DFT results

formula  space group  system  functional  remark  result
NH2/NH-terminated a-Si3N4 (4.3 and 4.3 groups/nm², respectively) following N–H* + WF6(g) → N–WF5* + HF(g)  -  reaction WF5* + H2 → WHF4* + HF, slab cell with a surface area of 1.16 nm²  rev-vdW-DF2//r2SCAN+rVV10  not checked against measurements; its edge-sharing tetrahedra may be unusually reactive; one patch of a glass that a learned potential made; the precursor's own reaction is doubtful; the products lie above the transition state; the slab has a lower form  ΔE‡ (from the adsorbed state) 0.92 eV; energy of the transition state with respect to the separated reactants 0.83 eV
clean W(110) surface  -  reaction Hf(MeCp)2Me2 → C14H19Hf* + H* (by C-H scission; Hf(MeCp)2Me2 = dimethylbis(methylcyclopentadienyl)hafnium) at a full inhibitor layer of aniline (bound by aniline → C6H6N* + ½ H2; 2.0 per nm²), less one molecule per cell,, lateral cell area 1.48 nm², under 10 Pa of gas  transition-state theory on r2SCAN+rVV10  not checked against measurements; an unconfirmed saddle; with estimated vibrations  log10(net TOF / s⁻¹) at 150 °C, without competing reactions 4.1; log10(net TOF / s⁻¹) at 250 °C, without competing reactions 4.1; log10(net TOF / s⁻¹) at 350 °C, without competing reactions 4.0
the reaction CH3N(CH2)CH3* → CH3N(CH)CH3* + H* on Ru(0001)  -  -  RPBE//rev-vdW-DF2  -  activation energy (Ea) relative to the adsorbed reactant state 0.36 eV
gas-phase reaction ZrEt4 + HF → ZrEt3F + C2H6  -  -  CCSD(T)//PBE0-D3(BJ)  not checked against measurements  enthalpy of reaction at 298 K -242.6 kJ mol⁻¹
the reaction AlH3F* → AlH2F* + H* on Al/Ir-terminated IrAl(110)  -  -  optB88-vdW//rev-vdW-DF2  the same calculation in rev-vdW-DF2 missed its lab check; the barrier may be too low, as DFT didn't follow the whole path  activation energy (Ea) relative to the adsorbed reactant state 0.21 eV
elementary step CH2NH* → CH2N* + H* on the Si-terminated (210) surface of HfSi (cell with b < c < a)  -  -  rev-vdW-DF2  this method missed its lab check  activation energy (Ea) relative to the adsorbed reactant state 1.01 eV; transition-state energy referenced to the vapour-phase reactant -0.87 eV
rock-salt MgO supercell with 8 of its 16 Mg atoms replaced by Be  -  most stable configuration found, fully relaxed, P1 symmetry, pseudocubic a ≤ b ≤ c  LDA  the same calculation in r2SCAN+rVV10 missed its lab check; the rock-salt cell is probably only metastable; the rock-salt cell is far from its ideal form  a-axis soft-mode frequency 212 1/cm; ω_soft (E ∥ b) 140 1/cm; soft-mode wavenumber along c 223 1/cm; ratio of the soft-mode dielectric strength to the ionic permittivity along a 0.10; soft-mode dielectric strength normalised to the sum over all polar phonons (E ∥ b) 0.16; relative weight of the soft mode in the phonon part of the permittivity (E ∥ c) 0.08
crystalline Si3Ge (P-4m2) with 3.8×10²⁰ cm⁻³ of As impurities at 3.12% Ge-site occupancy  -  atomically ordered alloy, neutral dopants on a regular lattice, r2SCAN cell of the dopant-free crystal, SOC off  r2SCAN  the same calculation in HSE06 missed its lab check  theoretical change in the gap between the host-like VBM and CBM on doping -0.061 eV
gaseous WCl5(C2H4)⁻  -  triplet, anion of: pentachloro(ethylene)tungsten  r2SCAN-D4//ωB97X-D3(BJ)  the singlet is spin-contaminated, so the true gap may differ much  singlet–triplet electronic energy gap (ES − ET) 0.10 eV
CH2CHCH on Hf/N-terminated HfN(100)  -  -  optB88-vdW//rev-vdW-DF2  the same calculation in rev-vdW-DF2 missed its lab check  energy of formation from CH4(g) and H2(g) 2.42 eV
LaCl3 (10-10) surface  -  reaction La* + 3 Cl* + HI(g) → La vacancy + LaCl2I(g) + HCl(g) at a top La atom (originally bonded to 8 Cl), A = 1.96 nm² per surface cell  HSE06-D3(BJ)//r2SCAN+rVV10  r2SCAN+rVV10 missed its lab check on which materials etch  overall reaction energy per removed atom 5.08 eV
amorphous In-Ga-Zn oxide (In:Ga:Zn = 3:2:1)  -  In atom (with a share of the trapped electrons; neighbours O at 2.11, 2.14, 2.28 and 2.57 Å; nearest metal In at 2.87 Å; 2.08 Å from the defect) at an O vacancy (charge 0; the missing O was bonded to 2 In and 2 Ga; nearest metals In at 2.1 Å, In at 2.1 Å, Ga at 2.1 Å, Ga at 2.4 Å and In at 3.5 Å)  HSE06 ΔSCF on r2SCAN geometries  not checked against measurements; a learned potential made the glass  ΔEB(In 3d) with respect to the pristine-film In average -0.53 eV
glassy InGaZnO4  -  O atom (bonded to 3 In and 1 Zn; 2.76 Å from the defect) at an O vacancy (charge +2; the missing O was bonded to 1 In and 2 Zn; nearest metals In at 2.2 Å, Zn at 2.4 Å, Zn at 2.5 Å, Ga at 2.7 Å and Ga at 2.8 Å)  r2SCAN  such values missed their lab check; a learned potential made the glass  C_Q(¹⁷O) 3.25 MHz; EFG asymmetry parameter η 0.61
a-InGaZnO (In:Ga:Zn = 2:1:1)  -  O atom (bonded to 1 In, 1 Ga and 1 Zn; 3.40 Å from the defect) at an O vacancy holding one H (charge -1; as H on metal; the missing O was bonded to 1 In, 1 Ga and 1 Zn; nearest metals In at 2.2 Å, In at 2.6 Å, Ga at 3.3 Å, Zn at 3.6 Å and Ga at 3.8 Å)  r2SCAN  not checked against measurements; a learned potential made the glass; it may ionize in a larger cell; metals trap two of the electrons, and in HSE06 such forms are almost never as stable as charge +1; includes a lasting rearrangement of the glass; without the cell's charged background, about 0.2 eV higher per unit of positive charge; with the core hole its sign may differ  initial-state O 1s binding energy relative to the average for oxygen in the defect-free film -0.58 eV; ΔEB(O 1s, initial state) with respect to the same site in the defect-free cell -0.52 eV
the gas-phase reaction ScCp2Cl → ScCp2 + Cl  -  -  a collision-limit estimate on ωB97M-V//PBE0-D3(BJ)  not checked against measurements  log10 of an upper bound on the high-pressure rate constant in s⁻¹ at 200 °C -36.2; log10 of an upper bound on the high-pressure rate constant in s⁻¹ at 300 °C -27.0; log10 of an upper bound on the high-pressure rate constant in s⁻¹ at 400 °C -20.5
PdAl2  No. 225  r2SCAN-optimized geometry  HSE06 + Boltzmann transport with a constant mean free path  the same calculation in r2SCAN missed its lab check  ordinary Hall coefficient R0 in the weak-field limit at 295 K (negative for electron-like carriers) 0.528 ×10⁻¹⁰ m³/C